Ti15IrSi16 (Cm) by r2SCAN → density 4.82 g/cm³, energy above competing phases 59 meV/atom, cohesive energy 5.49 eV/atom, states at Fermi level 0.45 per eV per atom
CsCl-type ZrCo by r2SCAN → density 7.55 g/cm³, cohesive energy 5.53 eV/atom, states at Fermi level 0.525 per eV per atom [experiment: density 7.7 g/cm³]
Hf3Si (P42/n) by r²SCAN+rVV10 → density 11.93 g/cm³, energy above competing phases 42 meV/atom, cohesive energy 6.78 eV/atom, states at Fermi level 0.78 per eV per atom
Ti2PSe2 (R-3m) by rev-vdW-DF2 → density 5.01 g/cm³, energy above competing phases 6 meV/atom, states at Fermi level 0.43 per eV per atom
C15 HfW2 (Fd-3m) by r2SCAN → density 16.69 g/cm³, energy above competing phases -172 meV/atom, cohesive energy 7.64 eV/atom, states at Fermi level 0.36 per eV per atom [experiment: density 16.8 g/cm³ (approximate)]
TiO2-II by r2SCAN → density 4.33 g/cm³, energy above competing phases 8 meV/atom, cohesive energy 6.77 eV/atom [experiment: density 4.37 g/cm³ (srilankite); TiO2 (phase not stated): cohesive energy 1916 kJ/mol (atomization enthalpy from thermochemical formation enthalpies)]
ordered Hg0.5Cd0.5O (C2/m) by r2SCAN → density 8.83 g/cm³, energy above competing phases -17 meV/atom, cohesive energy 2.66 eV/atom
Ni6PtSb (Fm-3m) by r2SCAN → density 11.29 g/cm³, energy above competing phases 48 meV/atom, cohesive energy 4.57 eV/atom, states at Fermi level 0.76 per eV per atom
Mo26Ag (Im-3m), spin polarization neglected by r2SCAN → density 10.20 g/cm³, cohesive energy 5.45 eV/atom, states at Fermi level 0.616 per eV per atom
ScNi3 (Pm-3m) by r2SCAN → density 7.41 g/cm³, energy above competing phases 38 meV/atom, cohesive energy 4.86 eV/atom, states at Fermi level 0.72 per eV per atom
FeCr4Sn3(PO4)8 (Cm) by r²SCAN+U → density 4.06 g/cm³, energy above competing phases 75 meV/atom, states at Fermi level 0.17 per eV per atom
FeCo6Ge (P-6m2) by r2SCAN → density 8.97 g/cm³, energy above competing phases 158 meV/atom, cohesive energy 4.56 eV/atom, states at Fermi level 1.02 per eV per atom
Hf3AlN (Cmcm) by r²SCAN+rVV10 → density 11.61 g/cm³, energy above competing phases -34 meV/atom, cohesive energy 6.80 eV/atom, states at Fermi level 0.46 per eV per atom [experiment: Hf3AlN (phase not stated): density 11.2 g/cm³ (ceramic)]
CdSnP2 chalcopyrite by r2SCAN → density 4.77 g/cm³, energy above competing phases -27 meV/atom, cohesive energy 2.95 eV/atom [experiment: density 4.86 g/cm³ (chalcopyrite, from lattice constants)]
mullite-type Al5O6(BO3) by r2SCAN → density 2.94 g/cm³, energy above competing phases -2 meV/atom, cohesive energy 6.51 eV/atom [experiment: density 2.92 g/cm³ (ceramic, 99% dense)]
Sr2SnO4 (P42/ncm) by r²SCAN+rVV10 → density 5.77 g/cm³, energy above competing phases -9 meV/atom, cohesive energy 5.40 eV/atom